Calculated properties

With HSE06 ΔSCF on r2SCAN+rVV10 geometries, we obtain for an O atom (bonded to H and C, and to Si of the surface) of intact adsorbed MeOH on Si₀.₅Ge₀.₅(100)-p(2×2) (clean, asymmetric-dimer model) (adsorption density 0.82 nm⁻²) (remark: not checked against measurements; one random arrangement of the alloy; less sure, as electrons probably drifted into a level that the hole pulls down) a core-level O 1s binding-energy shift (relative to O bonded to H and C in gaseous MeOH) of 0.59 eV.

With r2SCAN on HSE06 geometries, we obtain for a Ga-site vacancy in β-Ga₂O₃ (C2/m) (charge +1, spin 1, on the Ga site with 4 O at a mean 1.84 Å, about C1 symmetry, nucleus: O with 1 O at 1.31 Å and 1 Ga at 2.17 Å, 6.56 Å from the atom with the most spin) (remark: a lower, rearranged state exists; the state is in doubt) a quadrupole coupling eQVzz/h of ¹⁷O of 15.5 MHz and a net spin on the atom (in its Voronoi cell) of 0.561 electrons.

Calculations on a Ca substitutional on Si in zincblende SiC (charge state +1, 3 unpaired electrons, free-carrier scattering neglected, defect concentration 1 × 10²⁰ cm⁻³) with r2SCAN + T-matrix and Boltzmann transport (remark: this method missed its lab check on dopants that give free carriers; leaves out scattering by the defect's spin or reorientation) yield a mean phonon-defect scattering rate from the mass change alone (2 THz) of 0.012 ns⁻¹, a mean phonon-defect scattering rate from the mass change alone (3 THz) of 0.071 ns⁻¹, a mean phonon-defect scattering rate from the mass change alone (4 THz) of 0.27 ns⁻¹, a mean phonon-defect scattering rate from the mass change alone (6 THz) of 2.3 ns⁻¹, a mean phonon-defect scattering rate from the mass change alone (8 THz) of 17 ns⁻¹ and a mean phonon-defect scattering rate from the mass change alone (12 THz) of 20 ns⁻¹.

With r2SCAN+rVV10//rev-vdW-DF2, we obtain for CH₃C(O)NCH₂* dissociation to CH₃C(O)NCH* + H* at the (111) surface of nickel (remark: not checked against measurements) a reaction energy (each species adsorbed separately) of 0.10 eV.

Calculations on a 5-atom Ru cluster on bare AlN(10-10) (unreacted with the surface) with PBEsol (remark: the same calculation in r2SCAN+rVV10 missed its lab check; a larger cell may hold a lower, longer shape) yield an energy of the heaped or upright form less the flat-lying form of 0.37 eV.

Calculations on wurtzite Al0.75Sc0.25N with Mg on 12.5% of the cation sites and compensating vacancies on 4.17% of the N sites (stress-free, one quasi-random Al30Sc12Mg6N46 cell, lowest unconstrained path found for polarization reversal in 48 formula units) with HSE06 on r2SCAN+rVV10 geometries yield a calculated band gap (at the transition state) of 1.64 eV.

With PBEsol on rescaled r2SCAN geometries, we obtain for an added fluorine atom in amorphous Ru₅₀Ta₅₀ (mean across supercells, equilibrium occupancy θ = 0.5 at the most stable site, ideal F₂ gas) (remark: not checked against measurements; a learned potential made the glass) a log10 of the gas pressure in bar (25 °C) of -53.6, a log10 of the gas pressure in bar (100 °C) of -41.0 and a log10 of the gas pressure in bar (400 °C) of -19.0.

With ωB97M-V//ωB97X-D3(BJ), we obtain for the gas-phase dissociation BHEt → BH + C2H5 (remark: not checked against measurements) a bond dissociation energy at 0 K of 3.40 eV.